HSE06 gives the Si hop via Si1+–O–Si4+ at the (110) Si/SiO2 interface (model A, strain ε = -0.1%, across 8, θ_Si–O–Si = 135°) a formation energy relative to the atom in crystalline Si of 2.75 eV, an energy change in the hop of 1.34 eV and a migration barrier of 1.94 eV.